wurtzite aluminum nitride, complex formed by a vacancy on the N sublattice and S replacing N, charge -1, spin 1/2, about C1 symmetry, nucleus: Al with 3 N at 1.93 to 1.95 Å, 2.91 Å from the atom with the most spin / r²SCAN on HSE06 geometries / ²⁷Al quadrupolar coupling constant: -5.26 MHz / site spin magnetisation (Voronoi-cell integration): 0.149 electrons
α-alumina [No. 167], complex formed by Zn replacing Al and Si replacing Al, charge -1, spin 1/2, about C1 symmetry, nucleus: Al with 6 O at 1.84 to 1.97 Å, 3.37 Å from the atom with the most spin / DD-PBE0 on HSE06 geometries (remark: this charge is never the stable one) / ²⁷Al quadrupolar coupling constant: 2.65 MHz / site spin magnetisation (Voronoi-cell integration): 0.005 electrons